First-principles data

compound; symmetry; system; theory; remark; defect formation energy [eV]
Ca8Y; I4/mmm; neutral Y-on-Ca antisite (next to 10 Ca and 2 Y), 27-atom cell, Ca-rich; SevenNet-l3i5 (machine-learned potential); -; -0.13
Ca2RhIn3; #194; neutral rhodium-site vacancy (VRh), 36 atoms per supercell, pure elements as reference; PBEsol; -; 1.90
PtCu3; #12; neutral copper-site vacancy (VCu) (site 2 of 3), 32-atom supercell, Cu-rich conditions; PET-MAD-S 1.6 (machine-learned potential); -; 1.32
Rh7In; Fm-3m; neutral Rh vacancy (next to 12 Rh), 32-atom cell, In-rich; HSE06; doubtful: it includes the strain energy of another functional's geometry; 2.62
TaCo7; #225; neutral antisite cobalt on the tantalum sublattice (CoTa), 32-atom supercell, Ta-rich conditions; r2SCAN; -; -0.44
Ga4Al4P5As3; #25; neutral native phosphorus interstitial (P_i), 32 atoms per supercell, pure elements as reference; LDA; doubtful: it includes the strain energy of another functional's geometry; 2.80
Ti2Pd3Ag; #123; neutral helium interstitial (He_i), 24 atoms per supercell, pure elements as reference; r2SCAN; doubtful: it includes the strain energy of another functional's geometry; 3.51
Ta2W3Mo3; #25; neutral tantalum-site vacancy (VTa) (next to 4 Mo, 4 Ta and 6 W), 32 atoms per supercell, pure elements as reference; r²SCAN+D3(BJ)-ATM; doubtful: it includes the strain energy of another functional's geometry; 4.66
La6SnBi; #123; neutral antisite bismuth on the lanthanum sublattice (BiLa) (next to 2 Bi, 8 La and 2 Sn), 32 atoms per supercell, pure elements as reference; r²SCAN+SOC; doubtful: it includes the strain energy of another functional's geometry; -1.11
AuCu6Sn5; P-6m2; neutral Cu interstitial, 36-atom cell, from the pure elements; SevenNet-l3i5 (machine-learned potential); -; -0.56
BaIr; #166; neutral barium-site vacancy (VBa), 28-atom supercell, Ba-rich conditions; r²SCAN+rVV10; doubtful: it includes the strain energy of another functional's geometry; 2.96
CdHg3Te4; #121; neutral cadmium-site vacancy (VCd), 32 atoms per supercell, pure elements as reference; PET-MAD-S 1.6 (machine-learned potential); -; 2.15
FrRb2Ag3As2; #166; neutral rubidium-site vacancy (VRb), 32 atoms per supercell, pure elements as reference; r2SCAN; -; 2.14
PtAl4Si; R-3m; neutral Al-on-Si antisite, 24-atom cell, from the pure elements; HSE06; doubtful: it includes the strain energy of another functional's geometry; 0.34
ZrTaSeTe3; #156; neutral tellurium-site vacancy (VTe) (site 1 of 3), 24 atoms per supercell, pure elements as reference; HSE06+D3(BJ); doubtful: it includes the strain energy of another functional's geometry; 2.07
PtAuBi2; #166; neutral gold-site vacancy (VAu), 28 atoms per supercell, pure elements as reference; r2SCAN; -; -0.09